Simulation summary

According to r²SCAN+rVV10, Ba6Ag2Zn in Fmmm has a maximum ρλ over the transport axes of 25.7 ×10⁻¹⁶ Ω m².